DD-r2SCANH with spin-orbit coupling predicts that CuAlSeS (space group Cc) has a calculated bandgap of 2.99 eV.

hybrid DFT (HSE06) gives KHoTe2 (space group R-3m) (remark: 4f levels left out) a calculated bandgap of 1.96 eV.